First-principles data

According to DFT-LDA, MgPt3N3F3 (space group Pm) has a density of states within about 0.2 eV of the Fermi level of 0.313 states/eV per atom.
At the GGA-PBEsol level, Mg2MoN2F (space group P-6m2) shows a density of states within about 0.2 eV of the Fermi level of 0.343 states/eV per atom.
At the r²SCAN level, HfZrWC (space group P-6m2) (-3% uniaxial strain along [0001]) shows a density of states within about 0.2 eV of the Fermi level of 0.781 states/eV per atom, an energy relative to the unstrained cell of 11.99 meV/atom and a uniaxial stress, positive in tension of -7.922 GPa.
According to PBE+D3, thallium gallium telluride (space group P-6m2) has a density of states within about 0.2 eV of the Fermi level of 0.098 states/eV per atom.